amorphous HfO2 with 6.7 OH per nm², reaction HfCl4 → HfCl3* + Cl* at a full inhibitor layer of benzotriazole (bound by benzotriazole + OH* → C6H4N3* + H2O; 4.2 per nm²), less one molecule per cell,, 1.19 nm² cell, gas at 10 Pa | transition-state theory on optB88-vdW//r2SCAN+rVV10 (remark: not checked against measurements; from a constrained structure, not a true saddle; one patch of a glass that a learned potential made; the top may be a constrained point on the way into the layer; with estimated vibrations) | Arrhenius activation energy at 250 °C, relative to the adsorbed state 0.86 eV | log10[k(250 °C)/s⁻¹] for the adsorbed precursor state reacting 6.1 | log10 of the forward rate per site in s⁻¹ at 250 °C, ignoring the reverse reaction 2.3
bare W(110), dichlorobis(cyclopentadienyl)hafnium adsorbed on a full inhibitor layer of butanethiol (bound by BuSH → C4H9S* + ½ H2; 6.1 per nm²), 1.48 nm² cell, gas at 10 Pa | transition-state theory on rev-vdW-DF2//r2SCAN+rVV10 (remark: not checked against measurements; with estimated vibrations) | lg θ<sub>eq</sub> for molecular adsorption at 250 °C, with no reactions considered -11.4
bare TiN(100) surface, tricarbonyl(cycloheptatriene)molybdenum adsorbed on a full inhibitor layer of bis(dimethylamino)dimethylsilane (bound by SiMe2(NMe2)2 → SiC4H12N* + C2H6N*; 1.1 per nm²), less one molecule per cell,, 1.78 nm² periodic slab, gas held at 10 Pa | transition-state theory on rev-vdW-DF2//r2SCAN+rVV10 (remark: not checked against measurements; with estimated vibrations) | lg θ<sub>eq</sub> for molecular adsorption at 250 °C, with no reactions considered -0.6
a-SiO<sub>2</sub> at 4.1 OH nm⁻² with surface-bound O-Mo(PhEt)(PhEt·H)* from the bis(ethylbenzene)molybdenum + O-H* step that moves H onto a PhEt ring, reaction Mo(PhEt)(PhEt·H)* + H2 → MoH(PhEt)(PhEt·H)* + H* (with that H on an atom that held the fragment, and then MoC16H22 leaves to the gas), 1.45 nm² supercell | r2SCAN+rVV10 (remark: not checked against measurements; one patch of a glass that a learned potential made; the precursor's own reaction is doubtful; the slab has a lower form) | reaction energy to the adsorbed products, relative to the separated reactants -0.13 eV | reaction energy to the fully separated products, referenced to the separated reactants 1.26 eV | by-product desorption energy 1.39 eV